Computed values

## β-PtAl
PBEsol results
volume: 14 Å3/atom